Simulation summary

TiGeSe in P4/nmm by PET-MAD-S 1.6 (machine-learned potential) (remark: without LO-TO splitting) → highest zone-center phonon 311 cm-1